Within SevenNet-0+D3(BJ) (machine-learned potential), trigonal LuHfSbO6 (P312) is found to have a shear modulus (Hill average) of 71.09 GPa, a Young's modulus (Hill average) of 184.1 GPa, an elastic constant C11 of 289.2 GPa, an elastic constant C12 of 140.3 GPa, an elastic constant C13 of 103.8 GPa and an elastic constant C33 of 158.4 GPa.